Computed values

formula; symmetry; case; functional; result; lab value
MgTiIrAl; F-43m; (1 1 0) face, thickness t = 4.4 Å; HSE12; calculated Eg^dir 0.677 eV; -
HgSe; Pmmn; (001) surface, 6.4 Å film; DFT-HSE06; calculated electronic band gap 1.16 eV; bulk HgSe (F-43m): band gap 0.0 eV (zero-gap material)
MgTi2Co3; P4/mmm; -; rVV10; "density of states within about 0.4 eV of the Fermi energy 0.630 states/eV per atom; spin polarisation in the vicinity of the Fermi level 31.61 %; highest spin magnetic moment among all atomic sites 0.817 μ_B"; -
LaPt3Sn; P2; Ga atom occupying a Sn lattice site, 1-in-6 replacement; DFT-r2SCAN; energy of substitution -0.32 eV; -